DFT results

HSE06 gives N incorporated on the O sublattice adjacent to F incorporated on the O sublattice in cubic yttria (charge -1, spin 1/2, about C1 symmetry, nucleus: O with 4 Y at 2.21 to 2.29 Å, 2.25 Å from the atom with the most spin) (remark: this charge is never the stable one) an isotropic ¹⁷O hyperfine coupling a of -14.4 MHz, an axial ¹⁷O hyperfine coupling b (A∥ = a + 2b) of -3.64 MHz, a net spin on the atom (in its Voronoi cell) of 0.068 electrons, a net s spin on the atom (in its PAW sphere) of 0.002 electrons and a net p spin on the atom (in its PAW sphere) of 0.014 electrons.

r2SCAN on HSE06 geometries predicts that Cr incorporated on the Al sublattice in corundum (aluminum oxide) (charge +1, spin 1, about C1 symmetry, nucleus: O with 1 Cr at 1.87 Å and 3 Al at 1.88 to 2.01 Å, 1.87 Å from the atom with the most spin) (remark: in a test radical the isotropic part was over 25% off the all-electron value) has an isotropic ¹⁷O hyperfine coupling a of 0.33 MHz and an axial ¹⁷O hyperfine coupling b (A∥ = a + 2b) of 1.88 MHz.

r2SCAN on HSE06 geometries gives Fe incorporated on the Ge sublattice in rutile germania (space group P4₂/mnm, no. 136) (charge +1, spin 3/2, about D2h symmetry, nucleus: O with 3 Ge at 1.88 to 1.91 Å, 3.92 Å from the atom with the most spin, mean of 8 alike) (remark: in a test radical the isotropic part was over 25% off the all-electron value) an isotropic ¹⁷O hyperfine coupling a of -0.29 MHz and an axial ¹⁷O hyperfine coupling b (A∥ = a + 2b) of -0.38 MHz.

DD-PBE0 on HSE06 geometries gives Os on Ti's site in tetragonal SrTiO3 (space group I4/mcm) (charge +1, spin 3/2, about C1 symmetry, nucleus: O with 2 Ti at 1.87 to 2.04 Å and 2 Sr at 2.69 to 2.70 Å, 4.3 Å from the atom with the most spin) (remark: some of the distortion may be the host's own) an isotropic ¹⁷O hyperfine coupling a of -0.33 MHz, an axial ¹⁷O hyperfine coupling b (A∥ = a + 2b) of -0.50 MHz, a quadrupole coupling eQVzz/h of ¹⁷O of -0.86 MHz and a net spin on the atom (in its Voronoi cell) of 0.007 electrons.

HSE06 predicts that La incorporated on the Hf sublattice adjacent to Al incorporated on the Hf sublattice in baddeleyite-type hafnia (charge -1, spin 1/2, about C1 symmetry, nucleus: O with 1 O at 2.11 Å and 3 Hf at 2.12 to 2.15 Å, 2.11 Å from the atom with the most spin) (remark: this charge is never the stable one) has an isotropic ¹⁷O hyperfine coupling a of -76.2 MHz, an axial ¹⁷O hyperfine coupling b (A∥ = a + 2b) of -79.5 MHz, a quadrupole coupling eQVzz/h of ¹⁷O of -6.61 MHz, a field-gradient asymmetry η of 0.22, a net spin on the atom (in its Voronoi cell) of 0.480 electrons and a net s spin on the atom (in its PAW sphere) of 0.012 electrons.

PBEsol on HSE06 geometries predicts that N on O's site next to Y on Ti's site in anatase TiO2 (space group I41/amd) (charge +1, spin 1/2, about Cs symmetry, nucleus: O with 3 Ti at 1.91 to 1.99 Å, 2.7 Å from the atom with the most spin, mean of 2 alike) has an isotropic ¹⁷O hyperfine coupling a of -4.36 MHz, an axial ¹⁷O hyperfine coupling b (A∥ = a + 2b) of -3.13 MHz and a net spin on the atom (in its Voronoi cell) of 0.020 electrons.

HSE06 gives Sc incorporated on the Zr sublattice adjacent to C incorporated on the O sublattice in monoclinic zirconium dioxide (charge 0, spin 1/2, on the O site with 3 Zr at a mean 2.09 Å, about C1 symmetry, nucleus: O with 1 C at 1.41 Å, 1 Sc at 2.12 Å and 2 Zr at 2.14 to 2.76 Å, 1.41 Å from the atom with the most spin) (remark: this charge is never the stable one) an isotropic ¹⁷O hyperfine coupling a of -7.99 MHz, an axial ¹⁷O hyperfine coupling b (A∥ = a + 2b) of -14.9 MHz, a quadrupole coupling eQVzz/h of ¹⁷O of -7.76 MHz, a field-gradient asymmetry η of 0.76, a net spin on the atom (in its Voronoi cell) of 0.090 electrons and a net s spin on the atom (in its PAW sphere) of 0.001 electrons.

HSE06 gives H at an interstitial site adjacent to La incorporated on the Zr sublattice in zircon-type ZrSiO₄ (charge -1, spin 1/2, about C1 symmetry, nucleus: O with 1 Si at 1.61 Å and 2 Zr at 2.20 to 2.22 Å, 2.22 Å from the atom with the most spin) (remark: this charge is never the stable one) an isotropic ¹⁷O hyperfine coupling a of 5.99 MHz, an axial ¹⁷O hyperfine coupling b (A∥ = a + 2b) of -1.71 MHz, a quadrupole coupling eQVzz/h of ¹⁷O of -2.72 MHz, a field-gradient asymmetry η of 0.84, a net spin on the atom (in its Voronoi cell) of 0.036 electrons and a net s spin on the atom (in its PAW sphere) of -0.001 electrons.

PBEsol on HSE06 geometries gives an O monovacancy adjacent to Sr incorporated on the Hf sublattice in HZO (space group Pc, no. 7) (polar orthorhombic phase, Hf and Zr in alternate (001) planes, charge -1, spin 1/2, on the O site with 2 Hf and 1 Zr at a mean 2.11 Å, about C1 symmetry, nucleus: O with 2 Hf at 2.12 to 2.24 Å and 2 Zr at 2.15 to 2.21 Å, 2.21 Å from the atom with the most spin) an isotropic ¹⁷O hyperfine coupling a of -11.5 MHz, an axial ¹⁷O hyperfine coupling b (A∥ = a + 2b) of -1.51 MHz, a quadrupole coupling eQVzz/h of ¹⁷O of -1.22 MHz and a net spin on the atom (in its Voronoi cell) of 0.013 electrons.

DD-PBE0 on HSE06 geometries gives Te incorporated on the O sublattice in beta-gallium(III) oxide (charge +1, spin 1/2, on the O site with 3 Ga at a mean 1.91 Å, about Cs symmetry, nucleus: O with 3 Ga at 1.85 to 1.94 Å, 3.26 Å from the atom with the most spin, mean of 2 alike) (remark: this charge is never the stable one) an isotropic ¹⁷O hyperfine coupling a of -17.6 MHz, an axial ¹⁷O hyperfine coupling b (A∥ = a + 2b) of -4.25 MHz, a quadrupole coupling eQVzz/h of ¹⁷O of 6.76 MHz and a net spin on the atom (in its Voronoi cell) of 0.031 electrons.

HSE06 predicts that In incorporated on the Zn sublattice adjacent to Ag incorporated on the Zn sublattice in zincite (zinc(II) oxide) (charge +1, spin 1/2, about C1 symmetry, nucleus: O with 3 Zn at 1.94 to 1.99 Å and 1 Ag at 2.06 Å, 2.06 Å from the atom with the most spin) has an isotropic ¹⁷O hyperfine coupling a of -21.9 MHz, an axial ¹⁷O hyperfine coupling b (A∥ = a + 2b) of -25.7 MHz, a quadrupole coupling eQVzz/h of ¹⁷O of -2.12 MHz, a field-gradient asymmetry η of 0.36, a net spin on the atom (in its Voronoi cell) of 0.152 electrons and a net s spin on the atom (in its PAW sphere) of 0.004 electrons.

r2SCAN on HSE06 geometries gives Ti incorporated on the Mg sublattice adjacent to N incorporated on the O sublattice in rocksalt magnesia (charge 0, spin 1/2, about C4v symmetry, nucleus: O with 5 Mg at 2.09 to 2.14 Å and 1 Ti at 2.13 Å, 2.13 Å from the atom with the most spin, mean of 4 alike) (remark: in a test radical the isotropic part was over 25% off the all-electron value) an isotropic ¹⁷O hyperfine coupling a of -2.54 MHz and an axial ¹⁷O hyperfine coupling b (A∥ = a + 2b) of -3.72 MHz.